According to r2SCAN with semicore states, a Ga atom (bonded to 4 O at 1.80 to 1.93 Å) in amorphous InGaZnO4 of low density (5.24 g/cm³) (defect-free, quenched sample 3) (remark: such values missed their lab check; a learned potential made the glass) has a quadrupole coupling C_Q of ⁷¹Ga of 20.5 MHz.

At the r2SCAN on r2SCAN+rVV10 geometries level, a surface Si atom (bonded to 3 O, and to Br of the adsorbate; 1.1 Å below the adsorbate-free surface's top heavy atom) beside reacted HfBr4 (split into Br3Hf (on O and Si) and Br (on Si)) on dried a-SiO₂ with strained, exposed Si atoms and 1.4 free OH groups per nm² (at a coverage of 0.69/nm²) (remark: one small patch, and a learned potential made the glass; the surface is metastable, as it has a lower form; other products may be lower) shows a Bader charge of Si (ground state) of 3.11 e and a Bader charge of Si (with the core hole, counting its charge) of 2.98 e.

According to RPBE, a Fe adatom on Mo(110) (remark: the same calculation in r2SCAN+rVV10 missed its lab check on metal adatoms) has an adsorption energy from the free atom (negative if bound) of -3.754 eV.

At the r2SCAN+rVV10 level, the reaction SiH3(nBu) → SiH2(nBu)* + H* (SiH3(nBu) = butylsilane) on clean Ru(0001) surface (surface cell area 1.01 nm²) (remark: not checked against measurements; other bonds change too) shows a reaction energy (from the separated reactants to the adsorbed products) of -4.11 eV.